Simulation summary

r²SCAN+rVV10 run on LaInSe3 (Pnma, orthorhombic) finished: mean atomic volume = 25 Å³ per atom
r²SCAN+rVV10 run on AlSi2Bi (Pmm2, orthorhombic) finished: ΔH_f = 0.1 eV/atom
r²SCAN+rVV10 run on Ga2SeO5 (Immm, orthorhombic) finished: ΔH_f = -1.3 eV/atom
HSE06 run on Sr3LaMo3O12 (P-1, triclinic) finished: largest atom-resolved magnetic moment = 1.42 Bohr magnetons, J_s = 0.00 T, E(lowest non-FM order) − E(FM) = -52 meV per magnetic atom
r²SCAN+rVV10 run on CuSnOF7 (P1, triclinic) finished: mean atomic volume = 12 Å³ per atom
r2SCAN run on TiRu3B2 (Pnma), no spin finished: mean atomic volume = 11 Å³ per atom
r2SCAN run on TlPd2TiO5 (P-3m1, trigonal) finished: mean atomic volume = 16 Å³ per atom
r²SCAN+rVV10 run on CuHfTaTe5 (C2/m, monoclinic) finished: crystal density = 7.75 g/cc, energy relative to the most stable decomposition products = 25 meV/atom, cohesive energy E_c = 4.51 eV/atom, electronic density of states at the Fermi level N(E_F) = 0.17 per eV per atom
r²SCAN+rVV10 run on Sc2SnSe5 (Cm) finished: calculated minimum direct energy gap = 0.66 eV
r²SCAN+rVV10 run on Zn3AlSb3 (Pmn21, orthorhombic) finished: mean atomic volume = 26 Å³ per atom
r2SCAN run on NaRaP (P-62m, hexagonal), (30-31) surface plane (remark: perhaps lowered by a distortion) finished: surface formation energy = 0.6 J m⁻²
BEEF-vdW against the same mixture relaxed again run on Cs4SiBr3 (I-43m, cubic), compare: mixture finished: BEEF-vdW energy relative to the mixture of competing phases = 13 meV/atom
r2SCAN run on TiCr2In (P4/nmm, tetragonal) finished: mean atomic volume = 17 Å³ per atom
r2SCAN run on Ag2ZnRuO4 (C2/m) finished: largest atom-resolved magnetic moment = 0.96 Bohr magnetons, J_s = 0.25 T, absolute spin polarisation at the Fermi level = 100 %
r2SCAN run on Pt2Al3Si (P4/nmm, tetragonal), (201) surface plane finished: E_vac − E_F = 4.5 eV
r²SCAN+rVV10 run on InGa3S6 (P31) finished: mean atomic volume = 22 Å³ per atom